Relaxed structures from a DFT study of Ta on Ga's site in InGaAs2 (P-4m2); In and Ga in alternate (001) planes (the real alloy is mostly random)

They can include metastable forms, forms that only their symmetry keeps from distorting, and reference structures, such as a clean host or a free molecule. Many lattices were held, and may come from another functional. Learned potentials proposed many of the starting structures, and made any amorphous part.

A supercell with the defect (108 As, 53 Ga, 54 In and 1 Ta atoms, charge +2), relaxed in r2SCAN:
216
Lattice="12.459 -12.459 0 12.459 12.459 0 0 0 17.7673" pbc="T T T"
In 8.294 -8.295 0
In 8.316 -0.006 0.001
In 20.754 -0.006 0.001
In 8.318 4.164 0
As 12.438 -10.377 1.621
As 8.3 -6.223 1.606
As 12.446 -6.216 1.606
As 16.626 -6.216 1.606
As 4.166 -2.088 1.605
As 8.312 -2.078 1.606
As 12.458 -2.07 1.607
As 16.613 -2.07 1.607
As 20.759 -2.078 1.606
As 4.173 2.082 1.622
As 8.326 2.08 1.6
As 12.461 2.078 1.605
As 16.61 2.078 1.605
As 20.744 2.079 1.6
As 8.312 6.236 1.607
As 12.458 6.227 1.606
As 16.613 6.227 1.606
As 12.446 10.371 1.605
Ga 14.536 -6.147 2.91
Ga 14.536 10.296 2.912
Ga 10.365 -6.214 2.961
Ga 6.246 -2.098 2.96
Ga 10.386 -2.075 2.961
Ga 14.536 -2.064 2.951
Ga 18.685 -2.075 2.961
Ta 2.075 2.068 2.951
Ga 6.315 2.074 3.012
Ga 10.398 2.073 2.97
Ga 14.535 2.073 2.961
Ga 18.672 2.073 2.97
Ga 22.756 2.074 3.012
Ga 6.247 6.245 2.962
Ga 10.387 6.222 2.96
Ga 14.536 6.211 2.951
Ga 18.684 6.222 2.96
Ga 10.366 10.361 2.96
As 10.372 -8.294 4.318
As 14.535 -8.308 4.287
As 6.233 -4.162 4.316
As 10.379 -4.148 4.317
As 14.535 -4.137 4.323
As 18.692 -4.148 4.317
As 2.076 -0.017 4.301
As 6.241 -0.016 4.316
As 10.386 -0.002 4.317
As 14.535 0.001 4.316
As 18.685 -0.002 4.317
As 22.83 -0.016 4.316
As 14.536 4.147 4.316
As 6.241 4.165 4.318
As 10.386 4.151 4.316
As 18.685 4.151 4.316
As 10.379 8.297 4.316
As 14.536 8.283 4.323
In 4.161 -4.162 5.921
In 8.306 -4.15 5.928
In 12.451 -4.138 5.922
In 16.62 -4.138 5.922
In 8.324 0.001 5.938
In 12.462 0.005 5.928
In 16.608 0.005 5.928
In 20.747 0.001 5.938
In 8.325 4.158 5.939
In 12.462 4.154 5.928
In 16.609 4.154 5.928
In 20.746 4.158 5.939
In 8.306 8.308 5.927
In 12.451 8.297 5.921
In 12.41 -8.309 5.96
In 4.203 0.008 5.959
In 24.868 0.008 5.96
In 4.201 4.15 5.96
As 8.304 -6.223 7.534
As 12.466 -6.217 7.528
As 16.605 -6.217 7.528
As 4.147 -2.085 7.528
As 8.307 -2.077 7.534
As 12.46 -2.071 7.533
As 16.611 -2.071 7.533
As 20.763 -2.077 7.534
As 8.31 2.079 7.535
As 12.46 2.079 7.533
As 16.611 2.08 7.533
As 20.761 2.079 7.535
As 8.308 6.236 7.534
As 12.46 6.23 7.533
As 16.611 6.231 7.533
As 12.465 10.374 7.529
As 12.462 -10.38 7.552
As 4.15 2.079 7.552
Ga 10.377 -6.234 8.885
Ga 14.536 -6.233 8.892
Ga 2.076 -2.078 8.891
Ga 6.235 -2.076 8.884
Ga 10.386 -2.078 8.888
Ga 14.536 -2.078 8.887
Ga 18.685 -2.078 8.888
Ga 22.836 -2.076 8.885
Ga 2.076 2.074 8.91
Ga 6.246 2.075 8.898
Ga 10.389 2.074 8.889
Ga 14.535 2.074 8.886
Ga 18.682 2.074 8.889
Ga 22.824 2.075 8.898
Ga 6.235 6.224 8.885
Ga 10.385 6.226 8.888
Ga 14.535 6.226 8.886
Ga 18.685 6.226 8.888
As 10.381 -8.306 10.24
As 14.535 -8.304 10.245
As 6.227 -4.152 10.236
As 10.383 -4.157 10.236
As 14.535 -4.155 10.238
As 18.688 -4.157 10.236
As 2.077 -0.006 10.244
As 6.231 -0.003 10.239
As 10.384 -0.002 10.239
As 14.535 -0.002 10.238
As 18.687 -0.002 10.239
As 22.84 -0.003 10.239
As 6.231 4.153 10.24
As 10.384 4.152 10.239
As 14.535 4.152 10.237
As 18.687 4.152 10.239
As 10.385 8.306 10.236
As 14.535 8.306 10.236
In 8.302 -8.304 11.846
In 12.455 -8.299 11.845
In 16.616 -8.299 11.845
In 8.305 -4.151 11.844
In 12.458 -4.145 11.844
In 16.613 -4.145 11.844
In 4.157 -0.003 11.845
In 8.31 0.002 11.847
In 12.461 0.004 11.845
In 16.61 0.004 11.845
In 20.761 0.002 11.847
In 8.31 4.155 11.846
In 12.461 4.153 11.845
In 16.61 4.153 11.845
In 8.307 8.307 11.844
In 12.46 8.304 11.844
In 16.611 8.304 11.844
In 12.455 12.456 11.845
As 12.456 -10.381 13.445
As 4.155 2.078 13.446
As 8.307 -6.229 13.454
As 12.457 -6.224 13.451
As 16.614 -6.224 13.451
As 4.154 -2.077 13.451
As 8.304 -2.074 13.454
As 12.458 -2.072 13.452
As 16.613 -2.072 13.452
As 20.767 -2.074 13.453
As 8.304 2.079 13.454
As 12.458 2.079 13.453
As 16.612 2.079 13.453
As 20.767 2.079 13.454
As 8.304 6.23 13.454
As 12.458 6.23 13.45
As 16.613 6.23 13.451
As 12.458 10.382 13.451
Ga 10.385 -10.385 14.798
Ga 10.385 -6.226 14.803
Ga 14.535 -6.216 14.792
Ga 18.686 -6.226 14.804
Ga 6.227 -2.085 14.804
Ga 10.383 -2.076 14.802
Ga 14.535 -2.073 14.8
Ga 18.688 -2.076 14.802
Ga 2.076 2.072 14.78
Ga 6.227 2.074 14.798
Ga 10.383 2.074 14.803
Ga 14.535 2.073 14.803
Ga 18.688 2.074 14.803
Ga 10.383 6.223 14.801
Ga 14.535 6.22 14.799
Ga 18.688 6.224 14.801
Ga 10.385 10.374 14.804
Ga 14.536 10.363 14.792
As 14.536 -8.312 16.138
As 2.077 -0.001 16.14
As 10.371 -8.313 16.161
As 6.233 -4.158 16.156
As 10.379 -4.153 16.157
As 14.536 -4.151 16.156
As 18.692 -4.153 16.157
As 6.24 0.003 16.161
As 10.383 -0.001 16.157
As 14.535 -0.001 16.157
As 18.688 -0.001 16.157
As 22.83 0.003 16.161
As 6.241 4.146 16.161
As 14.535 4.149 16.157
As 10.384 4.15 16.157
As 18.687 4.15 16.157
As 10.379 8.301 16.156
As 14.535 8.298 16.155
In 12.464 -8.253 17.729
In 16.607 -8.254 17.729
In 4.149 -0.046 17.732
In 12.463 12.413 17.731
In 8.305 -4.151 17.761
In 12.457 -4.131 17.753
In 16.614 -4.131 17.752
In 12.461 0.005 17.761
In 16.61 0.005 17.761
In 12.461 4.152 17.761
In 16.61 4.152 17.761
In 8.307 8.308 17.761
In 12.457 8.288 17.751
In 16.614 8.288 17.751
